Relaxed structures from a DFT study of an N dangling bond (backed by two Si) near the interface of Si3N4 on GaN(1-100)

They can include metastable forms and reference structures, such as a clean host or a free molecule. Learned potentials proposed many of the starting structures, and made any amorphous part.

A periodic cell (Ga160H35N300Si100, charge -1), relaxed in HSE06:
595
Lattice="12.7344 10.3688 0 -12.7344 10.3688 0 -0.7444 -0.0573 24.4299" pbc="T T T"
Ga -1.795 2.437 0.523
N 4.559 4.47 0.531
Ga -8.05 12.79 0.452
Ga -1.795 12.808 0.526
Ga 4.684 12.79 0.453
Ga -4.949 12.963 0.451
Ga 7.785 12.962 0.451
N 4.558 14.839 0.528
N -11.308 9.607 0.616
N 1.427 9.61 0.619
Ga 1.465 2.525 0.656
N -1.907 4.458 0.75
N -5.044 4.609 0.698
N 1.294 4.576 0.698
N -1.89 9.691 0.691
N 10.846 9.691 0.689
Ga 1.465 12.897 0.659
N 1.293 14.946 0.699
N -5.043 14.978 0.702
N -1.907 14.827 0.754
Ga -1.898 7.726 0.928
Ga 1.28 7.687 0.91
Ga -8.183 7.75 0.928
Ga 4.553 7.751 0.932
N -8.001 9.69 0.854
N 4.734 9.691 0.857
Ga -1.898 18.095 0.933
Ga 1.278 18.055 0.912
Ga -5.021 7.712 0.961
Ga 7.715 7.712 0.964
N -4.966 9.651 0.979
N 7.769 9.651 0.981
Ga -0.193 10.336 1.519
Ga 12.541 10.334 1.519
N -3.397 12.319 1.543
N 9.338 12.318 1.542
N -0.192 1.92 1.553
Ga 2.953 5.135 1.578
Ga -9.706 10.339 1.635
Ga 3.031 10.34 1.638
N -9.641 12.299 1.597
N -0.192 12.29 1.556
N 3.094 12.301 1.6
N -6.48 12.36 1.58
N 6.254 12.36 1.58
Ga 2.953 15.505 1.578
Ga -3.456 5.137 1.738
Ga -0.292 5.144 1.692
Ga 6.104 5.129 1.688
Ga -3.38 10.381 1.734
Ga 9.356 10.379 1.735
Ga -3.456 15.508 1.741
Ga -0.292 15.514 1.695
Ga 6.103 15.497 1.684
N -6.632 7.064 1.836
N -0.319 7.103 1.847
N 2.914 7.087 1.755
N 6.103 7.065 1.841
Ga -6.514 10.423 1.791
Ga 6.222 10.422 1.795
N 2.914 17.455 1.755
N -3.451 7.077 1.876
N -3.452 17.446 1.881
N -0.319 17.472 1.851
Ga -0.212 2.54 3.434
Ga 3.022 2.56 3.445
N 2.971 4.514 3.441
N -0.207 9.72 3.421
Ga -3.394 12.926 3.445
Ga -0.213 12.911 3.436
Ga 3.023 12.929 3.447
Ga 9.34 12.924 3.444
N 2.971 14.884 3.442
N -0.207 20.089 3.422
N -3.428 4.496 3.546
N -0.242 4.493 3.511
N -9.758 9.701 3.472
N 2.978 9.701 3.474
Ga -6.552 12.941 3.456
Ga 6.183 12.94 3.456
N -6.605 14.88 3.511
N -3.428 14.866 3.55
N -0.242 14.863 3.514
N 6.129 14.88 3.509
Ga 2.939 7.736 3.571
Ga -6.604 7.751 3.618
Ga -3.422 7.752 3.646
Ga -0.255 7.76 3.619
Ga 6.131 7.752 3.624
N -6.567 9.715 3.585
N -3.377 9.716 3.551
N 6.169 9.716 3.588
N 9.358 9.716 3.553
Ga -0.256 18.129 3.623
Ga 2.938 18.105 3.571
Ga 9.313 7.752 3.652
N -1.797 1.927 4.391
N 1.4 1.933 4.368
Ga 1.371 5.139 4.405
Ga 4.536 5.155 4.432
Ga -11.358 10.347 4.383
Ga -8.181 10.35 4.44
Ga -1.771 10.348 4.423
Ga 1.377 10.348 4.382
Ga 4.554 10.35 4.443
Ga 10.964 10.346 4.427
N -8.142 12.301 4.409
N -4.972 12.303 4.411
N -1.797 12.297 4.392
N 1.4 12.302 4.369
N 4.592 12.301 4.41
N 7.763 12.302 4.411
Ga 1.371 15.51 4.408
Ga 4.536 15.524 4.431
Ga -1.823 5.141 4.461
Ga -5.017 5.153 4.462
N -8.209 7.109 4.492
N -5.021 7.105 4.526
N -1.831 7.098 4.532
N 1.353 7.099 4.481
N 4.524 7.109 4.495
N 7.714 7.106 4.533
Ga -4.97 10.355 4.47
Ga 7.766 10.353 4.475
Ga -5.016 15.524 4.466
Ga -1.823 15.512 4.466
N -1.831 17.468 4.537
N 1.354 17.469 4.484
Ga 1.387 2.558 6.237
N -11.359 9.702 6.229
N 1.377 9.702 6.227
Ga 1.387 12.929 6.238
Ga -1.797 2.551 6.26
N -5.009 4.513 6.29
N -1.82 4.502 6.294
N 1.382 4.511 6.253
N 4.554 4.522 6.271
Ga -5.01 7.748 6.342
Ga -1.826 7.738 6.344
Ga 1.365 7.741 6.304
Ga -8.191 7.753 6.318
Ga 4.543 7.753 6.321
N -8.187 9.71 6.267
N -4.979 9.704 6.282
N -1.781 9.698 6.261
N 4.547 9.71 6.269
N 7.758 9.705 6.289
N 10.954 9.698 6.265
Ga -8.16 12.94 6.262
Ga -4.982 12.937 6.272
Ga -1.798 12.924 6.261
Ga 4.575 12.939 6.263
Ga 7.753 12.934 6.272
N -5.008 14.885 6.294
N -1.82 14.874 6.298
N 1.382 14.882 6.255
N 4.554 14.891 6.27
Ga 1.364 18.11 6.309
Ga 7.726 7.749 6.351
Ga -1.826 18.107 6.353
N -0.195 1.917 7.188
Ga -3.419 5.138 7.227
Ga -0.213 5.132 7.197
Ga 2.966 5.153 7.205
Ga 6.14 5.16 7.227
N -6.604 7.113 7.241
N -3.425 7.093 7.244
N -0.223 7.089 7.218
N 2.951 7.108 7.221
N 6.127 7.115 7.245
Ga -12.927 10.329 7.198
Ga -9.782 10.347 7.178
Ga -3.378 10.338 7.174
Ga -0.192 10.333 7.189
Ga 2.952 10.347 7.178
Ga 9.359 10.334 7.186
Ga -6.583 10.355 7.165
Ga 6.152 10.354 7.17
N -9.758 12.303 7.182
N -6.576 12.31 7.207
N -3.386 12.292 7.195
N -0.196 12.287 7.187
N 2.975 12.303 7.183
N 6.159 12.309 7.208
N 9.348 12.29 7.195
Ga -3.419 15.512 7.234
Ga -0.213 15.505 7.203
Ga 2.967 15.523 7.206
Ga 6.14 15.527 7.223
N -0.222 17.461 7.226
N 2.955 17.477 7.217
N -3.424 17.466 7.255
N -0.208 4.483 9.031
N 2.986 4.531 9.05
Ga -0.241 7.722 9.044
Ga -9.776 7.754 9.044
Ga 2.954 7.753 9.047
N -9.769 9.712 9.006
N -6.578 9.723 8.972
N -3.387 9.678 8.98
N -0.181 9.678 9.022
N 2.962 9.709 9.007
N 6.154 9.725 8.977
N 9.353 9.68 8.995
Ga -9.75 12.95 9.034
Ga 2.983 12.95 9.035
N -0.208 14.855 9.036
N 2.987 14.898 9.049
N -0.179 20.048 9.031
Ga -3.384 2.545 9.055
Ga -0.19 2.528 9.054
N -3.437 4.496 9.063
Ga -3.446 7.723 9.078
Ga -6.598 7.767 9.075
Ga 6.136 7.767 9.081
Ga -3.384 12.924 9.055
Ga -0.19 12.905 9.054
Ga -6.568 12.961 9.069
Ga 6.166 12.958 9.069
N -6.587 14.904 9.061
N -3.437 14.871 9.069
N 6.148 14.902 9.059
Ga -3.441 18.091 9.1
Ga -0.243 18.088 9.061
N -1.841 7.044 9.939
N 1.352 7.09 9.945
Ga -1.797 10.288 9.908
Ga 7.761 10.345 9.882
Ga 10.943 10.276 9.939
Ga -8.164 10.4 9.868
Ga -4.975 10.35 9.872
Ga 4.569 10.399 9.873
N 1.366 17.459 9.937
N -1.783 1.87 9.973
N 1.423 1.908 9.99
Ga -5.022 5.15 10.045
Ga -1.821 5.089 9.952
Ga 1.38 5.129 9.962
Ga 4.579 5.174 10.017
N -8.193 7.126 9.978
N -5.036 7.103 10.036
N 4.533 7.126 9.982
N 7.691 7.108 10.039
Ga -11.333 10.318 9.997
Ga 1.399 10.318 9.991
N -1.784 12.241 9.969
N -4.97 12.312 9.995
N 1.42 12.271 9.989
N 7.764 12.312 9.995
N -8.177 12.36 10.006
N 4.556 12.358 10.006
Ga -1.821 15.472 9.965
Ga 1.382 15.5 9.967
Ga 4.579 15.542 10.015
N -1.839 17.423 9.963
Ga -5.023 15.527 10.052
N -4.972 9.681 11.635
N 7.764 9.685 11.644
N -8.112 9.777 11.637
N 4.615 9.778 11.642
N -1.788 9.581 11.684
N 10.966 9.58 11.722
Ga -1.758 2.451 11.833
Ga 1.462 2.524 11.837
N -1.833 4.398 11.754
N 1.408 4.47 11.783
Ga -1.9 7.639 11.764
Ga 1.297 7.73 11.753
Ga -8.242 7.82 11.783
Ga 4.487 7.822 11.786
Ga -1.758 12.829 11.832
Ga 1.462 12.884 11.838
N -1.833 14.761 11.756
N 1.418 14.819 11.781
Ga -1.886 17.994 11.831
Ga 1.307 18.093 11.753
N -5.073 4.543 11.905
N 4.611 4.616 11.881
Ga -5.078 7.759 11.896
Ga 7.664 7.759 11.917
N -11.289 9.691 11.851
N 1.434 9.686 11.851
Ga -8.166 13.038 11.875
Ga -4.932 12.965 11.863
Ga 4.568 13.036 11.875
Ga 7.803 12.956 11.862
N -5.079 14.91 11.906
N 4.615 14.982 11.879
Ga -6.505 10.412 12.542
Ga 6.231 10.409 12.549
N -0.3 6.959 12.635
Ga -3.372 10.145 12.619
Ga 9.369 10.129 12.649
N -6.559 12.331 12.646
N 6.176 12.333 12.645
N -0.248 17.292 12.597
N -0.093 1.867 12.747
Ga -0.234 4.957 12.71
N 2.853 7.096 12.703
Ga -0.229 10.241 12.744
Ga -0.225 15.328 12.712
N 2.878 17.464 12.694
Ga -3.401 4.955 12.789
Ga 2.947 5.163 12.762
N -3.462 6.938 12.765
Ga -12.942 10.242 12.779
Ga -9.594 10.329 12.761
Ga 3.139 10.329 12.767
N -3.351 12.101 12.788
N 9.383 12.103 12.792
N -0.093 12.208 12.751
Ga -3.402 15.338 12.798
Ga 2.946 15.533 12.76
N -3.491 17.301 12.757
N -6.724 7.366 12.932
N 5.993 7.373 12.935
Ga -6.613 5.297 13.04
Ga 6.126 5.304 13.047
N -9.698 12.296 12.98
N 3.037 12.291 12.982
H -6.565 12.508 13.65
H 6.167 12.506 13.65
N -8.88 9.16 14.125
N 3.838 9.159 14.135
H -0.773 9.854 14.129
Si -10.059 7.977 14.219
Si 2.671 7.974 14.228
N -3.767 9.195 14.202
N 8.919 9.187 14.207
H -0.684 20.35 14.207
Si -0.298 7.42 14.301
N -0.337 14.397 14.344
Si -0.321 17.766 14.292
N -3.439 3.883 14.373
N -0.311 4.049 14.355
N 3.17 4.347 14.414
Si -3.457 7.539 14.442
Si -7.274 8.551 14.35
Si 5.453 8.551 14.352
N -6.355 9.965 14.367
N 6.346 9.982 14.38
N -3.441 14.246 14.371
N 3.18 14.711 14.408
Si -3.159 2.191 14.512
Si -0.11 2.385 14.456
Si -3.151 12.563 14.509
Si -0.11 12.748 14.459
Si -3.362 17.919 14.467
N 1.059 8.447 14.614
N 1.066 18.804 14.579
Si -9.826 13.034 14.651
Si 2.911 13.033 14.65
N -1.804 17.957 14.864
N -1.854 7.504 14.962
N -6.72 15.371 14.992
N 6.019 15.368 14.991
N -1.574 1.789 15.127
N -1.569 12.128 15.116
Si -4.85 10.04 15.183
Si 7.86 10.033 15.189
N 1.397 2.154 15.397
N 0.285 6.292 15.43
N 1.4 12.516 15.395
N 0.353 16.615 15.37
H -1.565 0.857 15.523
Si 4.476 4.428 15.526
N -4.314 6.32 15.49
H -1.569 11.205 15.53
Si 4.476 14.795 15.526
N -4.308 16.684 15.491
N -4.149 11.594 15.625
N 8.574 11.598 15.627
N 2.875 7.151 15.695
N 5.572 7.573 15.749
N 2.885 17.538 15.691
N -7.152 7.579 15.754
N -8.47 13.028 15.812
N 4.266 13.028 15.814
Si -3.555 15.069 15.849
Si -0.375 15.21 15.836
Si -3.558 4.682 15.856
Si -0.366 4.828 15.853
H -1.798 7.263 15.944
Si -5.977 6.305 16.031
Si 6.775 6.316 16.026
Si 1.274 7.452 16.097
Si 1.264 17.814 16.062
N -1.962 4.858 16.517
N -5.032 9.043 16.543
H -5.407 13.89 16.451
H 7.325 13.891 16.464
N -1.961 15.211 16.513
N 7.661 9.054 16.561
Si -8.538 7.125 16.69
Si 4.199 7.117 16.692
H -6.004 8.778 16.668
H 6.685 8.819 16.702
N -4.482 3.56 16.884
N -10.512 10.485 16.9
N 2.219 10.486 16.909
N -4.482 13.927 16.876
N 4.259 5.374 16.988
N 4.268 15.749 16.984
Si 1.61 1.759 17.139
H 1.569 4.878 17.127
Si 1.609 12.134 17.139
H 1.557 15.249 17.114
N 0.631 4.51 17.242
N 0.624 14.87 17.23
Si 8.646 12.248 17.292
Si -4.087 12.256 17.287
Si -8.323 12.617 17.476
Si 4.412 12.617 17.477
N 0.784 18.39 17.546
N 0.789 8.03 17.572
H -2.831 9.782 17.604
H 9.897 9.777 17.581
Si -11.706 9.714 17.843
N -6.125 6.261 17.896
N 6.6 6.27 17.897
Si 8.523 9.464 17.949
Si 1.031 9.729 17.865
N -0.697 9.95 17.95
N -0.697 20.324 17.933
Si -4.211 9.472 17.951
N -7.964 10.978 18.036
N 4.773 10.979 18.038
Si -1.872 5.341 18.127
N -8.888 8.106 18.081
N 3.839 8.104 18.079
Si -9.315 9.848 18.099
Si 3.423 9.848 18.104
N -9.898 12.896 18.143
N 2.837 12.897 18.143
Si -1.882 15.714 18.112
Si 5.37 5.098 18.249
N -7.122 13.664 18.241
N 5.613 13.664 18.241
Si 5.37 15.465 18.25
N 0.232 2.003 18.271
N -2.64 2.115 18.277
N -1.83 7.035 18.314
N -5.007 11.039 18.297
N 7.734 11.043 18.31
N 0.23 12.368 18.274
N -2.644 12.478 18.281
N -1.833 17.391 18.345
Si -0.672 18.58 18.432
Si -0.658 8.217 18.471
Si -1.238 1.049 18.7
Si 0.363 3.699 18.726
Si -1.242 11.422 18.707
Si 0.354 14.075 18.718
H 2.336 16.559 18.849
H 2.329 6.196 18.857
N -3.402 5.133 18.976
N -4.28 8.078 18.962
N 8.456 8.077 18.971
Si -6.532 10.651 19.022
Si 6.205 10.652 19.025
N -3.413 15.495 18.974
N -1.166 4.216 19.244
N -10.656 9.843 19.231
N 2.086 9.848 19.245
N -1.173 14.586 19.24
Si -5.883 7.512 19.27
Si 6.853 7.516 19.271
Si -2.78 3.515 19.406
Si -3.204 6.84 19.389
Si 3.417 7.002 19.407
N -6.695 9.012 19.401
N 6.035 9.013 19.402
Si -2.782 13.89 19.404
Si -3.203 17.202 19.395
Si 3.416 17.372 19.403
N 4.757 5.854 19.708
N 4.764 16.229 19.708
Si 2.75 2.89 19.861
N 1.561 4.175 19.92
H -5.236 4.353 19.894
Si -6.948 13.144 19.906
Si 5.785 13.144 19.907
Si 2.745 13.264 19.859
N 1.556 14.546 19.916
H -5.235 14.723 19.895
N -0.152 8.371 20.08
H -7.401 8.936 20.126
H 5.335 8.938 20.134
N -0.158 18.748 20.051
N -1.689 10.833 20.365
N 11.046 10.834 20.358
Si -11.268 8.919 20.504
Si 1.478 8.925 20.521
N -6.721 11.549 20.509
N 6.009 11.55 20.512
N -8.43 13.639 20.507
N 4.302 13.643 20.502
N -5.789 14.217 20.59
N 6.948 14.213 20.588
N -9.928 7.827 20.805
N 2.813 7.828 20.812
N -3.294 2.829 20.93
H -0.673 3.349 20.948
N -3.296 13.198 20.93
H -0.674 13.715 20.943
N -2.769 6.887 21.01
N -5.859 7.233 21.001
N 6.864 7.234 21.003
N -10.638 12.184 20.996
N 2.1 12.189 21.001
N -2.794 17.237 21.024
Si 4.777 4.803 21.111
Si 4.772 15.174 21.109
H -2.061 6.18 21.219
Si -0.866 9.512 21.167
H -2.081 16.534 21.229
Si -0.87 19.873 21.152
H -5.767 6.273 21.291
H 6.991 6.276 21.289
H -10 11.487 21.351
H 2.753 11.514 21.37
Si 1.747 4.978 21.468
Si 1.741 15.35 21.464
Si -2.123 1.707 21.552
N -0.65 2.542 21.561
Si -2.125 12.08 21.555
N -0.65 12.911 21.561
N -12.05 9.762 21.806
N 0.69 9.775 21.813
N 3.348 5.223 21.88
Si -4.719 13.605 21.876
Si 8.016 13.603 21.875
N 3.343 15.592 21.877
Si 0.944 2.319 22.149
Si 0.944 12.692 22.151
Si -6.852 11.383 22.297
Si 5.881 11.383 22.298
N 1.158 6.383 22.365
Si -2.961 7.828 22.387
Si -5.802 8.269 22.44
Si 6.929 8.268 22.442
N 1.154 16.755 22.363
Si -2.967 18.192 22.39
H -1.172 3.91 22.468
Si 2.619 7.441 22.5
N -1.766 9.06 22.528
H -1.173 14.281 22.467
Si 2.614 17.814 22.495
N -1.772 19.425 22.516
N -4.226 9.033 22.649
N 1.211 3.914 22.664
N 8.504 9.03 22.655
N -6.996 9.592 22.672
N 5.737 9.592 22.674
N 1.209 14.287 22.664
N -7.16 15.218 22.687
N 5.573 15.223 22.683
N -4.291 4.602 22.858
N -1.285 4.85 22.867
N -5.623 12.476 22.908
N 7.11 12.477 22.909
N -4.292 14.969 22.862
N -1.286 15.219 22.87
N -10.05 9.18 23.103
N 2.685 9.178 23.108
N -2.605 11.69 23.196
N 10.129 11.687 23.192
N -8.307 11.624 23.306
N 4.426 11.624 23.307
Si 0.328 5.191 23.43
Si 4.072 5.294 23.434
Si -2.906 10.02 23.384
Si 9.828 10.017 23.381
Si -11.524 10.072 23.377
Si 1.214 10.078 23.385
Si 0.326 15.564 23.43
Si 4.067 15.664 23.43
Si -5.746 5.334 23.521
Si -8.554 9.922 23.53
Si 4.181 9.922 23.533
Si -5.745 15.702 23.524
N 1.012 1.381 23.557
Si -2.787 5.158 23.579
N -5.845 7.031 23.644
N 6.888 7.03 23.648
N 1.015 11.756 23.561
Si -2.788 15.527 23.583
N -2.851 6.82 23.733
N -8.998 6.926 23.679
N 3.741 6.925 23.684
N -2.851 17.189 23.74
H 0.008 6.817 24.083
H 0.004 17.184 24.086
H -5.77 9.849 24.424
H 6.966 9.847 24.426
